DFT results

α-Al2O3, C replacing Al, charge +3, spin 1, about C1 symmetry, nucleus: Al with 6 O at 1.83 to 1.99 Å, 1.88 Å from the atom with the most spin by r2SCAN on HSE06 geometries => quadrupole coupling constant CQ(²⁷Al) -2.00 MHz, Voronoi spin population of the atom -0.008 electrons